Simulation summary

SevenNet-l3i5 (machine-learned potential) run on Co3 Ge1 Nb3 Si2 in P-6 finished: lowest Γ-point phonon frequency excluding acoustic modes (imaginary reported as negative) = 112.7 1/cm
rev-vdW-DF2 run on TiNbCN in P4/mmm finished: lowest Γ-point phonon frequency excluding acoustic modes (imaginary reported as negative) = 236.2 1/cm
EAM (force field) run on Cu2 Ni1 in Fm-3m finished: lowest Γ-point phonon frequency excluding acoustic modes (imaginary reported as negative) = 178.1 1/cm
SevenNet-0 (machine-learned potential) run on Li2Cu3F6 in C2/m finished: lowest Γ-point phonon frequency excluding acoustic modes (imaginary reported as negative) = -89.99 1/cm
vdW-DF-cx run on Al1 O3 Y1 in P3m1, pressure: 6 GPa finished: lowest Γ-point phonon frequency excluding acoustic modes (imaginary reported as negative) = 161.2 1/cm
DFT (LDA) run on Cl1 Na1, under uniaxial strain of -1% in the [001] direction (remark: doubtful) finished: lowest Γ-point phonon frequency excluding acoustic modes (imaginary reported as negative) = 195.1 1/cm
MACE-MPA-0 (machine-learned potential) run on CuAu-ordered Ga2SbAs in P-4m2 finished: lowest Γ-point phonon frequency excluding acoustic modes (imaginary reported as negative) = 64.29 1/cm
DFT-PBEsol run on Mg2 O3 Zn1 in Immm, biaxially strained by -2.4% in the (010) plane finished: lowest Γ-point phonon frequency excluding acoustic modes (imaginary reported as negative) = 185.6 1/cm, orientationally averaged electronic relative permittivity εr,∞ = 3.721
PBE+D3(BJ) run on ordered W0.5Mo0.5Se2 in P-6m2, biaxially strained by -1.2% in the (0001) plane finished: lowest Γ-point phonon frequency excluding acoustic modes (imaginary reported as negative) = 29.47 1/cm, orientationally averaged electronic relative permittivity εr,∞ = 13.70, direction-averaged n(0) = 3.702
DFT-PBE run on Ge1 Si5 in P31m finished: lowest Γ-point phonon frequency excluding acoustic modes (imaginary reported as negative) = 89.65 1/cm
PET-MAD-S 1.6 (machine-learned potential) run on Bi2 In3 N6 Sc1 in C2 finished: lowest Γ-point phonon frequency excluding acoustic modes (imaginary reported as negative) = -111.8 1/cm
PET-OMat-S (machine-learned potential) run on B2 Ga5 N7 in R3m finished: lowest Γ-point phonon frequency excluding acoustic modes (imaginary reported as negative) = 68.17 1/cm
SevenNet-0 (machine-learned potential) run on As2 Ga3 P1 in P3m1, biaxially strained by +0.75% in the (0001) plane finished: lowest Γ-point phonon frequency excluding acoustic modes (imaginary reported as negative) = 58.90 1/cm
PET-OMat-S (machine-learned potential) run on Al2 Ga1 In1 P4 in P3m1 finished: lowest Γ-point phonon frequency excluding acoustic modes (imaginary reported as negative) = 54.86 1/cm
DFT-PBEsol run on Cd1 Mg1 S4 Zn2 in P3m1, biaxially strained by -2% in the (0001) plane finished: lowest Γ-point phonon frequency excluding acoustic modes (imaginary reported as negative) = 40.40 1/cm, orientationally averaged electronic relative permittivity εr,∞ = 5.649, direction-averaged n(0) = 2.377
PET-OMat-S (machine-learned potential) run on LaScO3 in P3m1 finished: lowest Γ-point phonon frequency excluding acoustic modes (imaginary reported as negative) = 126.1 1/cm